| crystal | symmetry | functional | bulk modulus B_0 [GPa] |
|---|---|---|---|
| HfPdAu | I4mm | PET-OMat-S (machine-learned potential) | 158 |